Calculations on a Co-for-Al substitution (Co_Al) in AlN (charge +1, spin 5/2, about C3v symmetry, nucleus: N with 4 Al at 1.88 to 1.91 Å, 3.08 Å from the atom with the most spin) with hybrid DFT (HSE06) yield a smallest-magnitude principal value of the ¹⁴N hyperfine tensor of -0.08 MHz, a ¹⁴N A-tensor eigenvalue of intermediate magnitude of -0.51 MHz, a ¹⁴N HFC tensor principal value of greatest magnitude of -0.51 MHz and a core spin-polarisation contribution to the ¹⁴N Fermi contact term of -0.05 MHz.